First-principles data

Lu₂WMo (P4mm, no. 99) / DFT-PBEsol / heat of formation 0.14 eV atom⁻¹
TiZn₂Si (P4/mmm, no. 123) / optB88-vdW / heat of formation -0.30 eV atom⁻¹
Ga3Al3P4Bi2 (Pmm2) / DFT-PBEsol / heat of formation -0.24 eV atom⁻¹
Sr2ScNbO6 (C2/m) / WC (remark: doubtful: it includes the strain energy of another functional's geometry) / heat of formation -3.23 eV atom⁻¹